Simulation summary

| Formula | Case | Theory | Remark | Result |
|---|---|---|---|---|
| alpha-GaN | complex formed by N-site F and Ga-site Zn (F$_{N}$–Zn$_{Ga}$), charge 0, spin 1/2, about C1 symmetry, nucleus: Ga with 3 N at 1.95 to 1.96 Å, with the most spin | HSE06 hybrid DFT | this charge is never the stable one | ⁶⁹Ga quadrupole coupling constant 24.9 MHz; quadrupolar asymmetry parameter η$_{Q}$ 0.14; spin-up minus spin-down electron count in the atom's Voronoi cell 0.385 electrons; N$_{s}$↑ − N$_{s}$↓ in the atom's PAW sphere 0.111 electrons; p-projected spin magnetization within the atom's PAW sphere 0.139 electrons; d contribution to the site's PAW-sphere spin magnetisation 0.003 electrons |
| monoclinic Ga$_{2}$O$_{3}$ | complex formed by Ga-site Zn and Ga-site Zr (Zn$_{Ga}$–Zr$_{Ga}$), charge +1, spin 1/2, on the Ga site with 4 O at a mean 1.84 Å and the Ga site with 6 O at a mean 2.00 Å, about C1 symmetry, nucleus: Ga with 6 O at 1.92 to 2.06 Å, 2.02 Å from the atom with the most spin | PBEsol on HSE06 geometries | the sign means little, as η is near 1 | ⁶⁹Ga quadrupole coupling constant -8.14 MHz |